Task: estimate the TPSS result for neutral Al on the Sn site in cadmium aluminum tin oxide CdAl2SnO6 (R3, rhombohedral) (pure-element reservoirs, 40-atom supercell) (remark: doubtful: it includes the strain energy of another functional's geometry).
Answer: defect formation energy -1.23 eV

Q: What does DFT-LDA give for a neutral Ti vacancy in titanium vanadium oxide TiVO4 (Pmc21, orthorhombic) (pure-element reservoirs, 24-atom supercell) (remark: doubtful: it includes the strain energy of another functional's geometry)?
A: The defect formation energy is 8.96 eV.

Task: estimate the WC result for a neutral H interstitial in Ta4CN (C2/m, monoclinic) (pure-element reservoirs, 36-atom supercell) (remark: doubtful: it includes the strain energy of another functional's geometry).
Answer: defect formation energy -0.21 eV

Q: What does MACE-MPA-0 (machine-learned potential) give for a neutral Sb vacancy (next to 1 Al and 3 In) in In6AlP5Sb2 (R3m, rhombohedral) (pure-element reservoirs, 42-atom supercell)?
A: The defect formation energy is 0.98 eV.

Q: What does r2SCAN meta-GGA give for neutral W on the Rh site (site 1 of 2) in MgWRh6 intermetallic (P4/mmm, tetragonal) (pure-element reservoirs, 32-atom supercell)?
A: The defect formation energy is 0.72 eV.

Task: estimate the optB88-vdW result for a neutral Ga vacancy in yttrium gallium nitride Y3GaN (Pm-3m, cubic) (pure-element reservoirs, 40-atom supercell) (remark: doubtful: it includes the strain energy of another functional's geometry).
Answer: defect formation energy 4.36 eV

Task: estimate the DFT (PBEsol) result for a neutral Pb vacancy in lanthanum lead selenide La5Pb3Se (P63/mcm, hexagonal) (pure-element reservoirs, 36-atom supercell).
Answer: defect formation energy 2.82 eV

Q: What does PET-MAD-S 1.6 (machine-learned potential) give for a neutral In vacancy in Sc3Pt4In intermetallic (R-3m, rhombohedral) (pure-element reservoirs, 32-atom supercell)?
A: The defect formation energy is 1.96 eV.

Task: estimate the r2SCAN+SOC result for a neutral Nb vacancy in vanadium tantalum niobium carbide VTa2NbC4 (I-4m2, tetragonal) (pure-element reservoirs, 32-atom supercell).
Answer: defect formation energy 4.49 eV

Q: What does PET-OMAD-S (machine-learned potential) give for a neutral Si vacancy (site 1 of 5) in SiGe (Pmm2, orthorhombic) (Ge-rich limit, 64-atom supercell) (remark: doubtful: a label or description may not fit the structure that was computed)?
A: The defect formation energy is 2.37 eV.

Q: What does DFT (PBEsol) give for a neutral N vacancy (next to 2 Al and 2 Ga) in gallium aluminum nitride GaAl3N4 (P-4m2, tetragonal) (pure-element reservoirs, 32-atom supercell)?
A: The defect formation energy is 4.50 eV.

Task: estimate the DFT (PBEsol) result for the neutral Si self-interstitial in SnSi3C2Ge2 (Fmm2, orthorhombic) (pure-element reservoirs, 32-atom supercell).
Answer: defect formation energy 1.84 eV

Task: estimate the DFT (PBEsol) result for the neutral W self-interstitial in WSi4C5 (R3m, rhombohedral) (pure-element reservoirs, 40-atom supercell).
Answer: defect formation energy 4.38 eV

Q: What does r2SCAN+SOC give for neutral Al on the P site in zirconium aluminum phosphide Zr6Al2P (P31m, trigonal) (pure-element reservoirs, 54-atom supercell) (remark: doubtful: it includes the strain energy of another functional's geometry)?
A: The defect formation energy is 3.44 eV.

Task: estimate the DFT (PBEsol) result for neutral Sb on the Mn site (site 2 of 2) in manganese palladium antimonide Mn3Pd12Sb (P4/mmm, tetragonal) (pure-element reservoirs, 32-atom supercell).
Answer: defect formation energy -0.97 eV

Task: estimate the r2SCAN+D4 result for a neutral P vacancy (site 1 of 2) in InGaPAs (P2, monoclinic) (pure-element reservoirs, 24-atom supercell).
Answer: defect formation energy 2.78 eV